Calculated properties

Cl in fcc Cu at the Σ = 11 symmetric tilt boundary, GB plane (332), rotation axis [1-10], one solute atom per 1.20 nm² by DFT-r2SCAN (remark: not checked against measurements) -> free-surface segregation energy from a substitutional site in bulk Cu (negative if bound) (solute at its most stable site on either fracture surface) -4.12 eV